[r2SCAN+D3(BJ)] monoclinic V₂W₂S₂Te₅Se [Cm]: formation energy = -0.4 eV/atom